Computed values

Within harmonic transition-state theory on RPBE//rev-vdW-DF2, the reaction P2* → 2 P* on Ru/Si-terminated CsCl-type RuSi(110) is found to have a log10 kf(200 °C) in s⁻¹ of 7.2, a log10 kf(300 °C) in s⁻¹ of 8.1, a log10 kf(400 °C) in s⁻¹ of 8.8 and a base-10 logarithm of the per-site reverse rate constant in s⁻¹ at 300 °C and unit coverages of 9.9.
Within harmonic transition-state theory on optB88-vdW//rev-vdW-DF2, the elementary step cyclo[CH2CH2CH2CHCH]_ads → cyclo[CH2CH2CHCHCH]_ads + H_ads at the Si-terminated TaSi2(10-12) surface (remark: the same calculation in rev-vdW-DF2 missed its lab check on barriers) is found to have a log10 kf(200 °C) in s⁻¹ of 6.3, a log10 kf(300 °C) in s⁻¹ of 7.5, a log10 kf(400 °C) in s⁻¹ of 8.4, a base-10 logarithm of the per-site reverse rate constant in s⁻¹ at 300 °C and unit coverages of 7.4 and a log10 γ at 300 °C, γ = reaction probability per gas-surface collision of -1.9.